DFT results

- Ta2WCN2 (No. 38): DFT (PBEsol) density of states within about 0.2 eV of the Fermi level 0.058 states/eV per atom
- WZrS$_3$Se (P3m1), under biaxial strain of +1.2% in the (0001) plane: r2SCAN+D3(BJ) (remark: doubtful) density of states within about 0.2 eV of the Fermi level 0.209 states/eV per atom
- ordered PbGe$_{0.5}$Si$_{2.5}$ (Cmm2), uniaxial strain ∥ [001]: +0.8%: DFT (PBE) (remark: doubtful) density of states within about 0.2 eV of the Fermi level 0.076 states/eV per atom
- selenium (C2/m), P = 2 GPa: PBE+D3 (remark: doubtful) density of states within about 0.2 eV of the Fermi level 0.269 states/eV per atom
- Si$_4$C$_3$Ge (Amm2), uniaxial strain ∥ [010]: +2.4%: AM05 density of states within about 0.2 eV of the Fermi level 0.102 states/eV per atom
- Mn$_2$AsP$_2$ (P6$_3$/mmc), in the Mn$_2$SbP$_2$ lattice: rev-vdW-DF2 density of states within about 0.2 eV of the Fermi level 0.666 states/eV per atom, spin polarisation near the Fermi level -18.75 %, largest spin moment on one atom 2.186 μB
- ZrTiMoC (P-6m2): DFT-LDA density of states within about 0.2 eV of the Fermi level 0.902 states/eV per atom
- W3Mo2N5 (P-6m2), +1.6% uniaxial strain along [11-20]: DFT-LDA density of states within about 0.2 eV of the Fermi level 0.556 states/eV per atom